DFT results

LDA gives Ag2SrSnS4 [C2/m] (remark: doubtful) a density of states within about 0.2 eV of the Fermi level of 0.306 states/eV per atom.